First-principles data

Calculations on a neutral Zn vacancy (8-fold site) in Rh2PdZn3 [P4/mmm] (24-atom cell, from the pure elements) with GAM (remark: doubtful: it includes the strain energy of another functional's geometry) yield an E_f of 3.2 eV.
Calculations on phosphorus replacing oxygen (site 1 of 2) in ordered LaCd0.5Zn0.5AsO [P-4m2] (1-in-16 replacement) with DFT-HSE06 (remark: doubtful: the run may have ended in a false, metastable or unconverged electronic or spin state) yield a calculated largest spacing between adjacent energy levels near the Fermi level of 1.493 eV.
Calculations on Sb substituting for Bi in Ca2ScBiO6 [P21/c] (1 in 4) with DFT-PBEsol yield a ΔE_sub of -2.5 eV.
Calculations on the (110) NbRu5Al4 surface [P4/mmm] (8.6 Å slab) with HSEsol+SOC (remark: doubtful: it includes the strain energy of another functional's geometry) yield a γ_surf of 2.8 J m⁻².